C<sub>3</sub>H<sub>9</sub>In (P4<sub>2</sub>/n) (at 4.5 GPa) was studied in r²SCAN+D3(BJ), where its harmonic mean of the directional hole effective masses equals 1.260 mₑ. Within r²SCAN+rVV10, C<sub>3</sub>I<sub>3</sub>N<sub>3</sub> (R-3c) (remark: doubtful) is found to have a harmonic mean of the directional hole effective masses of 2.983 mₑ. Within DFT (r2SCAN), Ga<sub>5</sub>P<sub>2</sub>AsSb<sub>2</sub> (I-4m2) is found to have a harmonic mean of the directional hole effective masses of 0.127 mₑ. RbGdTe<sub>2</sub> (R-3m) was studied in DFT (r2SCAN), where its harmonic mean of the directional hole effective masses equals 0.338 mₑ, its Hill shear modulus equals 17.74 GPa, its Young's modulus E in the Hill approximation equals 44.25 GPa, its single-crystal elastic constant C11 equals 55.46 GPa, its single-crystal elastic constant C12 equals 15.19 GPa and its single-crystal elastic constant C13 equals 18.27 GPa. Ba<sub>2</sub>BiNbO<sub>6</sub> (R3) was studied in r²SCAN+rVV10, where its harmonic mean of the directional hole effective masses equals 2.000 mₑ. Cs<sub>3</sub>AuGe<sub>4</sub> (Pmmn) (-1.5% uniaxial strain along [010]) was studied in DFT-PBEsol (remark: doubtful), where its harmonic mean of the directional hole effective masses equals 0.411 mₑ. YHfNO<sub>2</sub> (I2<sub>1</sub>2<sub>1</sub>2<sub>1</sub>) (at 10 GPa) was studied in DFT (r2SCAN), where its harmonic mean of the directional hole effective masses equals 1.030 mₑ. Within DFT (LDA), TaNbO<sub>5</sub> (Pm) (remark: doubtful) is found to have a harmonic mean of the directional hole effective masses of 2.014 mₑ.